Computed values

I substituting for one Al atom at a depth of 2.5 Å in Al/Sc-terminated Al₃Sc(111)
functional: r²SCAN+rVV10 on rescaled rev-vdW-DF2 geometries
remark: the same calculation in rev-vdW-DF2 missed its lab check on pure metals; metastable, as the impurity lies over 1 eV lower away from the site
E_sub (I from HI(g) − ½H₂(g), Al to Al(s)): 1.85 eV
energy change on moving the impurity to this site from an equivalent site 4.9 Å below the surface: -0.46 eV

splitting of surface-bound MoO into adsorbed molybdenum and oxygen atoms on Si-terminated tetragonal MoSi₂(112)
functional: harmonic transition-state theory on r²SCAN+rVV10//rev-vdW-DF2
remark: the same calculation in rev-vdW-DF2 missed its lab check on barriers; the saddle has no imaginary mode on a rigid slab; a much lower path may exist
decadic logarithm of the forward rate coefficient in s⁻¹ at 200 °C: -0.5
decadic logarithm of the forward rate coefficient in s⁻¹ at 300 °C: 1.8
decadic logarithm of the forward rate coefficient in s⁻¹ at 400 °C: 3.5
300 °C reverse rate constant per site at unit coverages, log10(k/s⁻¹): 6.2

(10-10) surface of AlN with one NH₂ group on each outermost aluminum atom and one hydrogen atom on each outermost nitrogen atom, reaction N-AlMe(OiPr)* + N → N-Al(OiPr)(CH2)* + NH (hydrogen abstraction by a radical; following N-H* + AlMe2(OiPr) → N-AlMe(OiPr)* + CH4; the grafted Al is bonded to one N and one NH2 of the surface), computational cell spanning 0.93 nm^2
functional: rev-vdW-DF2//r²SCAN+rVV10
remark: not checked against measurements
activation energy from the adsorbed state: 0.72 eV
E(TS) − E(separated reactants): 0.47 eV
reverse activation energy relative to the adsorbed products: 0.01 eV
overall barrier for reaction and desorption, taken as the largest uphill energy difference from any earlier to any later state: 0.92 eV

aqueous [Zr(NH₂O)(OH)₃(H₂O)₂] complex, distorted pentagonal bipyramidal, singlet, ligand bound by 1 O on N and 1 amine N; ligand, in any protonation state: hydroxylamine
functional: ωB97M-V/SMD//B3LYP-D4 with no outer waters
energy of the highest occupied molecular orbital: -9.756 eV
LUMO energy level (E_LUMO, potentially a diffuse state): 0.588 eV
gas-to-solution transfer energy (continuum solvent model): -179.7 kJ/mol
molecular electric dipole moment: 12.67 D

a free-standing (110) film of 6 cation layers cut from tetragonal (P42/nmc) HfO2, indexed on a 3.6 × 3.6 × 5.2 Å cell, with 2 × (O replaced by 2 F) on each face per 26 Å² cell
functional: r²SCAN on r²SCAN+rVV10 geometries
remark: not checked against measurements
total energy of the corresponding bulk phase relative to the bulk m-phase (P21/c): 147.5 meV per cation

AlMe3 adsorbed on bare θ-TaN(0001), ending in Ta, non-dissociative adsorption, θ = 1.12 nm⁻²
functional: vdW-DF2
remark: the same calculation in r2SCAN+rVV10 missed its lab check; the surface is metastable, as it has a lower form; at best metastable, as a reacted form is lower in r2SCAN+rVV10
adsorption energy with respect to half a free trimethylaluminium dimer: -0.93 eV

gas-phase dissociative ionization e⁻ + i-C4H10 → iBu⁺ (rearranged) + H + 2 e⁻, parent molecule: isobutane
functional: ωB97M-V//ωB97X-D3(BJ)
thermodynamic threshold (T = 0 K): 10.66 eV

lithium silicide (Li₂Si) (R-3m), r²SCAN geometry
functional: LAK
resistivity–mean free path product for transport along a, constant-λ approximation: 17.5 ×10⁻¹⁶ Ω m²
ρλ along the c axis at constant λ: 71.4 ×10⁻¹⁶ Ω m²
resistivity-mean free path product ρλ in the constant-λ approximation (from the orientationally averaged conductivity): 23.3 ×10⁻¹⁶ Ω m²

aqueous cleavage of the Ge-S bond of Ge(OH)3-SGeH3 (a cluster model of sulfur-passivated germanium) by H2O2 (keeping its O-O bond), microsolvated by 3 extra waters, 1 mol/L etchant, associative route
functional: r²SCAN-D4/SMD//B3LYP-D4
remark: this method missed its lab check
free energy of the pre-reaction complex with respect to the isolated reactants at 25 °C: 12.2 kJ/mol
Gibbs activation energy ΔG‡ of TS1 measured from the separate reactants (2 H transfers with formation of the Ge-O bond, 25 °C): 49.9 kJ/mol
Gibbs free energy of the first intermediate (adduct) relative to the separated reactants at 25 °C: 42.3 kJ/mol
Gibbs free energy of the second transition state (H transfer) relative to the separated reactants at 25 °C: 82.0 kJ/mol
ΔG(IM2) relative to isolated reactants (adduct, T = 25 °C): 75.6 kJ/mol
free energy of the third transition state (Ge-S bond breaking) with respect to the isolated reactants at 25 °C: 79.7 kJ/mol

F occupying the oxygen site in amorphous 4:2:3 In-Ga-Zn oxide, at the oxygen site whose three bonds to indium measured 2.05, 2.10 and 2.11 Å before defect formation
functional: HSE06
remark: a learned potential made the glass; not checked against measurements; one site in one model
transition level (+/-) below E_c: -0.69 eV

180° polarization domain wall on (31-40) in wurtzite-structure ZnS, an IDB* broken by a kink at every 3.5 cells, which steps forward by shifting these kinks along, with both directions across the polar axis strained by -4%
functional: HSE06 on r²SCAN+rVV10 geometries
remark: not checked against measurements
domain wall energy: 205.2 mJ/m²
activation energy per unit area for moving the entire domain wall one step: 83.3 mJ/m²

N-for-O substitution in amorphous In-Zn oxide with 5 In to every 1 Zn, at the oxygen site whose three bonds to indium measured 2.06, 2.13 and 2.24 Å before defect formation
functional: DD-PBE0
remark: a learned potential made the glass; not checked against measurements, and a related check on crystals missed; one site in one model
energy of the oxygen vacancy filling reaction with half a molecule of N₂ (defect charge 0 unfilled and -1 filled, Fermi level at the conduction band minimum, negative if favoured): 1.17 eV

Mo (Im-3m), Li on Mo's site at the coherent twin boundary on (112)
functional: PBEsol on r²SCAN geometries
remark: not checked against measurements; the reference site may not be converged
E_seg at the site nearest the fault plane, negative for binding: 0.149 eV
segregation energy at the lowest-energy site near the fault (negative = bound): -0.072 eV

amorphous In-Zn oxide (In:Zn = 1:1), O atom (neighbours Zn at 1.97 Å (which has 3 O), In at 2.08 Å (5 O), In at 2.11 Å (5 O), Zn at 2.30 Å (5 O); 2.43 Å from the defect) at an O vacancy holding one H (charge +1; as H on metal; the missing O was bonded to 1 In and 3 Zn; nearest metals Zn at 1.9 Å, Zn at 2.0 Å, Zn at 2.1 Å, Zn at 2.7 Å and In at 3.0 Å)
functional: LAK ΔSCF on r²SCAN geometries
remark: not checked against measurements; a learned potential made the glass; includes a lasting rearrangement of the glass; without the cell's charged background, about 0.2 eV higher per unit of positive charge
O 1s core-level binding energy shift relative to the O average in the defect-free film: 0.31 eV

luzonite Ga₀.₇₅Al₀.₂₅As, Zn_Al, chemically ordered alloy, elemental reservoirs (Δμ_i = 0 for all species)
functional: rev-vdW-DF2 with HSE06 band edges
remark: not checked against measurements
defect formation enthalpy with the Fermi energy at midgap: 0.62 eV
ground-state defect charge for E_F − E_V = E_g/2: -1 e

C on Si's site near the interface of HfO2/SiO2 on Si0.75Ge0.25(001) strained to Si, 3.1 Å inside Si₀.₇₅Ge₀.₂₅ from interface 1, the top Si₀.₇₅Ge₀.₂₅ (001) surface capped by SiO₂
functional: HSE06
remark: one site in one model; shallow levels aren't counted
q (E_VBM ≤ E_F ≤ E_CBM, Si₀.₇₅Ge₀.₂₅): 0.00 e

amorphous In-Zn oxide (In:Zn = 1:3), 54 Zn atoms, defect-free, quenched sample 4
functional: r²SCAN
remark: such values missed their lab check; a learned potential made the glass
⁶⁷Zn C_Q magnitude averaged over all sites: 20.7 MHz
average absolute nuclear quadrupole coupling constant (C_Q) of ⁶⁷Zn for the 45 sites with 4-fold oxygen coordination: 20.7 MHz
average absolute nuclear quadrupole coupling constant (C_Q) of ⁶⁷Zn for the 8 sites with 5-fold oxygen coordination: 17.3 MHz

gas-phase dissociative electron attachment e⁻ + MoCp2Me2 → MoCpMe2 + Cp⁻
functional: r²SCAN-D4//ωB97X-D3(BJ)
remark: not checked against measurements; a ground state's spin is unsure
thermodynamic threshold (T = 0 K): 1.75 eV

zinc-blende Si₀.₅Ge₀.₅, P_Ge-V_Si pair, an ordered alloy, charge -2, spin 1/2, about Cs symmetry, nucleus: Ge with 4 Si at 2.41 to 2.44 Å, 4.19 Å from the atom with the most spin, mean of 2 alike
functional: PBEsol on HSE06 geometries
remark: rough, as it's sensitive to the k-mesh; the isotropic part lacks core polarization
isotropic ⁷³Ge hyperfine constant: -5.37 MHz
b(⁷³Ge) (hyperfine tensor with A∥ = a + 2b): -1.40 MHz

single gas-phase pair of neutral As and Xe atoms, lowest state found, E(AB) − E(A) − E(B)
functional: scalar-relativistic ωB97M-V
remark: not checked against measurements
pair potential V(r) at r = 3.5 Å: 0.066 eV
pair potential V(r) at r = 3.75 Å: 0.011 eV

reaction 3 IrSi(s) + SiH3Cl(g) → 3/4 Ir4Si5(s) + 1/4 SiCl4(g) + 3/2 H2(g)
functional: optB88-vdW//rev-vdW-DF2
remark: not checked against measurements
reaction energy from total electronic energies: -0.48 eV
ΔG at 200 °C with each gas at 1 bar: -0.74 eV
ΔG at 300 °C with each gas at 1 bar: -0.78 eV
ΔG at 400 °C with each gas at 1 bar: -0.83 eV

gas-phase dissociative electron attachment e⁻ + MgMeCl → MgCl + CH3⁻
functional: r²SCAN-D4//ωB97X-D3(BJ)
remark: not checked against measurements
thermodynamic threshold (T = 0 K): 2.59 eV

S substituting for Si at the coincidence interface of Si-terminated CoSi2(111) with Si-terminated 3C-SiC(111), one solute atom per 1.10 nm², matched at 9:13 surface cells, rotated by 13.9°, SiC strained by 1.5% and 1.5%
functional: r²SCAN
remark: this method missed its lab check; an idealized interface, with no sites tried inside the SiC; includes a transfer of charge that parted faces wouldn't have
Rice-Wang change in cleavage work per impurity atom (negative when embrittling), impurity left on the SiC side of the cleaved interface: -0.49 eV
change in interfacial work of separation ΔW_sep per area, solute on the SiC side after fracture: -0.07 J m⁻²

WCl₅* dissociation to WCl₄* + Cl* over Si-precovered, Si-terminated tetragonal WSi₂(112) (14.5 adatoms/nm²), periodic surface cell of 1.24 square nanometres
functional: harmonic transition-state theory on RPBE//rev-vdW-DF2
remark: the search may have missed a lower arrangement of the layer
decadic logarithm of the forward rate coefficient in s⁻¹ at 200 °C: 12.6
decadic logarithm of the forward rate coefficient in s⁻¹ at 300 °C: 12.6
decadic logarithm of the forward rate coefficient in s⁻¹ at 400 °C: 12.7
log₁₀ of the surface reaction probability per collision from the gas phase at 300 °C: 0.0